Computed values

RPBE-D3//r2SCAN+rVV10 predicts that SiH₄ adsorbed on H-terminated Si(110), with one H on each top Si atom (non-dissociative adsorption, θ = 0.80 nm⁻²) (remark: not checked against measurements) has an adsorption energy (negative if bound) of -0.15 eV.

ωB97M-V//r2SCAN+rVV10 predicts that octafluorocyclobutane adsorbed on bare anatase TiO2(101) (non-dissociative adsorption, θ = 0.86 nm⁻²) (remark: not checked against measurements) has an adsorption energy (negative if bound) of -0.51 eV.

r2SCAN+rVV10 predicts that 1,2,4-triazole adsorbed on α-cristobalite SiO2(101) with 4.9 single silanols per nm² (non-dissociative adsorption, θ = 0.61 nm⁻²) (remark: this method missed its lab check) has an adsorption energy (negative if bound) of -1.16 eV.

vdW-DF2 predicts that Si(OEt)4 adsorbed on bare Ru(0001) (non-dissociative adsorption, θ = 0.99 nm⁻²) (remark: the same calculation in r2SCAN+rVV10 missed its lab check) has an adsorption energy (negative if bound) of -1.10 eV.

RPBE-D3//r2SCAN+rVV10 gives MeSH adsorbed on hydroxylated monoclinic HfO2(-111), with 2.3 terminal OH and 2.3 bridging OH per nm² (non-dissociative adsorption, θ = 0.76 nm⁻²) (remark: not checked against measurements) an adsorption energy (negative if bound) of -0.88 eV.

ωB97M-V//r2SCAN+rVV10 gives (1,5-cyclooctadiene)(ethylcyclopentadienyl)iridium adsorbed on hydroxylated α-Al2O3(0001), with 15.3 bridging OH per nm² (coverage 0.73 per nm², intact) (remark: not checked against measurements) an adsorption energy (negative if bound) of -1.04 eV.

r2SCAN+rVV10 gives TaCl5 adsorbed on amorphous InGaZnO4 with 6.9 OH per nm² (coverage 0.86 per nm², intact) (remark: not checked against measurements; one small patch, and a learned potential made the glass; the surface is metastable, as it has a lower form; at best metastable, as a reacted form is lower in r2SCAN+rVV10; a bond of the surface opens) an adsorption energy (negative if bound) of -2.84 eV.

r2SCAN+rVV10 predicts that HfCp(NMe2)3 adsorbed on bare C54-TiSi2(001) (non-dissociative adsorption, θ = 0.64 nm⁻²) (remark: not checked against measurements; partly dissociated, with a bond stretched by over 18%; the thin slab distorts; the surface is metastable, as it has a lower form) has an adsorption energy (negative if bound) of -1.81 eV.

optB88-vdW//rev-vdW-DF2 predicts that SiH₄ adsorbed on Mo(110) with an O precoverage of 10.7 nm⁻² (slab cell with a surface area of 1.12 nm²) (remark: the same calculation in rev-vdW-DF2 missed its lab check on clean surfaces; an adsorbed state may be short-lived; it may split as it lands; the layer has a lower arrangement that the search missed) has an adsorption energy E_ads (negative = bound) of -0.68 eV.

HSE06-D3//r2SCAN+rVV10 predicts that NH3 adsorbed on β-Si3N4(0001) with 6.0 Cl and 6.0 NH per nm² (coverage 0.67 per nm², intact) (remark: not checked against measurements) has an adsorption energy (negative if bound) of -0.18 eV.

optB88-vdW//rev-vdW-DF2 predicts that the N₂H₄ adsorbate on Rh(111) precovered with acetylacetonate (acac) at an areal density of 1.3 nm⁻² (1.57 nm² cell, acac: acetylacetonate) (remark: the same calculation in rev-vdW-DF2 missed its lab check on clean surfaces) has an adsorption energy E_ads (negative = bound) of -1.78 eV.